First-principles data

formula & symmetry & system & functional & remark & theoretical lowest direct bandgap [eV] \\
\hline
Cs$_{4}$Na$_{2}$PAs & P$\bar{6}$m2 & - & HSE06 & - & 0.966 \\
Sn$_{4}$STe$_{3}$ & R$\bar{3}$m & - & r2SCAN0+SOC & doubtful: the cells may be in different spin or electronic states, so their differences needn't come from the stated change & 0.211 \\
RbZnInBr$_{6}$ & P312 & - & r2SCAN & - & 3.320 \\
CdLa$_{2}$PbO$_{6}$ & R3 & - & HSE06 & - & 2.782 \\
K$_{4}$BeP$_{2}$ & R$\bar{3}$m & - & GW (G0W0@PBEsol) & - & 2.299 \\
MgCd$_{2}$Zn$_{2}$Te$_{5}$ & R3m & - & HSE06 & - & 1.886 \\
LaTaO$_{4}$ & I4$_{1}$/a & +1.2% (001) biaxial strain & LDA & - & 4.679 \\
RbLiS & P4/nmm & - & GW (G0W0@LDA) & - & 4.642 \\